Computed values

According to transition-state theory on ωB97M-V//r2SCAN+rVV10, the reaction O-H* + MoOF4 → O-MoF4(OH)* on amorphous SiO2 with 4.1 OH per nm² (1.45 nm² cell, gas at 10 Pa) (remark: r2SCAN+rVV10 missed its lab check on sticking probabilities; one patch of a glass that a learned potential made; the product can fall back, so it assumes a further step that takes 1 s; the slab has a lower form; with estimated vibrations) has a log10 of the net turnover frequency in s⁻¹ at 150 °C, neglecting competing reactions of -12.9, a log10 of the net turnover frequency in s⁻¹ at 250 °C, neglecting competing reactions of -13.1, a log10 of the net turnover frequency in s⁻¹ at 350 °C, neglecting competing reactions of -13.3 and a log10 of the net turnover frequency in s⁻¹ at 450 °C, neglecting competing reactions of -13.4.